Computed values

Formula & Space group & Case & Method & Remark & Result \\
\hline
(110) tetragonal AlRu$_3$Nb$_2$ surface & P4/mmm & d$_{slab}$ = 6.6 Å & HSE06 hybrid DFT & doubtful & density of states N(E) averaged over approximately E$_F$ ± 0.2 eV 0.512 states/eV per atom \\
(110) cubic PdRuP surface & F$\bar{4}$3m & d$_{slab}$ = 5.9 Å & r2SCAN meta-GGA & - & density of states N(E) averaged over approximately E$_F$ ± 0.2 eV 0.711 states/eV per atom \\
tetragonal AlWTaTi & P4mm & - & optB88-vdW & - & density of states N(E) averaged over approximately E$_F$ ± 0.2 eV 0.568 states/eV per atom; mean magnitude of the group velocity on the Fermi surface 2.908 10⁵ m/s \\
(10$\bar{1}$1) rhombohedral V$_6$Ta$_7$ surface & R$\bar{3}$m & d$_{slab}$ = 12.9 Å & r2SCAN meta-GGA & - & density of states N(E) averaged over approximately E$_F$ ± 0.2 eV 1.061 states/eV per atom \\
(110) tetragonal NiCoFe surface & P4/mmm & d$_{slab}$ = 6.9 Å & DFT (PBEsol) & - & density of states N(E) averaged over approximately E$_F$ ± 0.2 eV 1.082 states/eV per atom; spin polarisation in the vicinity of the Fermi level -61.10 %; largest local spin magnetic moment μ$_{spin}$ 2.866 Bohr magnetons \\
CaCo2Si2 & I4/mmm & (100) surface, 11.5 Å film & DFT (PBEsol) & - & density of states N(E) averaged over approximately E$_F$ ± 0.2 eV 0.590 states/eV per atom \\
(110) monoclinic Al$_2$In$_3$P$_5$ surface & C2/m & d$_{slab}$ = 14.1 Å & HSE06 hybrid DFT & - & density of states N(E) averaged over approximately E$_F$ ± 0.2 eV 0.294 states/eV per atom \\
Mo$_3$Ti$_4$ & - & (10-11) film, ~11 Å thick ({433} of the parent cubic lattice) & DFT-LDA & - & density of states N(E) averaged over approximately E$_F$ ± 0.2 eV 1.542 states/eV per atom \\
Sc2FePt & P4/mmm & (110) surface, 4.5 Å film & r²SCAN+rVV10 & - & density of states N(E) averaged over approximately E$_F$ ± 0.2 eV 0.795 states/eV per atom \\
(10$\bar{1}$0) hexagonal SnPd surface & P6$_3$/mmc & d$_{slab}$ = 10.6 Å & r²SCAN+rVV10 & - & density of states N(E) averaged over approximately E$_F$ ± 0.2 eV 0.464 states/eV per atom \\
Sc4ZrRu5 & P4/mmm & (110) surface, 4.5 Å film & HISS & - & density of states N(E) averaged over approximately E$_F$ ± 0.2 eV 0.602 states/eV per atom \\
hexagonal InZnSc & P$\bar{6}$2m & - & r2SCAN meta-GGA & - & density of states N(E) averaged over approximately E$_F$ ± 0.2 eV 0.648 states/eV per atom \\
AlCuCa & - & (100) film, thickness ≈ 14 Å, indices referred to the ordered cell & r2SCAN meta-GGA & - & density of states N(E) averaged over approximately E$_F$ ± 0.2 eV 0.412 states/eV per atom \\
HfPdNi & I4mm & (110) surface, 9.3 Å film & r2SCAN meta-GGA & - & density of states N(E) averaged over approximately E$_F$ ± 0.2 eV 0.590 states/eV per atom \\
Rh2In3 & P-3m1 & - & TASK & - & density of states N(E) averaged over approximately E$_F$ ± 0.2 eV 0.566 states/eV per atom \\
Zn2InAl2 & - & (100) film, about 10 Å thick (on the ordered crystal's own axes), with Sn for the outermost In & AM05 & doubtful & density of states N(E) averaged over approximately E$_F$ ± 0.2 eV 0.438 states/eV per atom \\
(110) tetragonal ZnAgMn surface & P4/nmm & d$_{slab}$ = 5.9 Å & HSE06 hybrid DFT & - & density of states N(E) averaged over approximately E$_F$ ± 0.2 eV 0.238 states/eV per atom \\
(10$\bar{1}$0) rhombohedral ScLa$_2$ surface & R32 & d$_{slab}$ = 3.6 Å & r²SCAN+SOC & - & density of states N(E) averaged over approximately E$_F$ ± 0.2 eV 2.228 states/eV per atom \\
orthorhombic MoTaS$_4$ & Pmma & sheet, 2 ML & r2SCAN meta-GGA & - & density of states N(E) averaged over approximately E$_F$ ± 0.2 eV 0.409 states/eV per atom \\
(110) cubic Ru$_2$NbZr surface & Fm$\bar{3}$m & d$_{slab}$ = 4.5 Å & TASK & - & density of states N(E) averaged over approximately E$_F$ ± 0.2 eV 0.731 states/eV per atom \\
rhombohedral BiY$_2$Te & R$\bar{3}$m & - & HSE06 hybrid DFT & - & density of states N(E) averaged over approximately E$_F$ ± 0.2 eV 0.363 states/eV per atom; mean magnitude of the group velocity on the Fermi surface 7.342 10⁵ m/s \\
(100) MoSi2-type AlAu$_2$ surface & - & d$_{slab}$ = 10.0 Å & HISS & - & density of states N(E) averaged over approximately E$_F$ ± 0.2 eV 0.261 states/eV per atom \\
tetragonal Au$_2$InSb & P4/mmm & - & r2SCAN meta-GGA & - & density of states N(E) averaged over approximately E$_F$ ± 0.2 eV 0.370 states/eV per atom; mean magnitude of the group velocity on the Fermi surface 11.15 10⁵ m/s \\
(100) tetragonal Ga$_3$Rh surface & P4$_2$/mnm & d$_{slab}$ = 9.7 Å & DFT (PBEsol) & - & density of states N(E) averaged over approximately E$_F$ ± 0.2 eV 0.432 states/eV per atom \\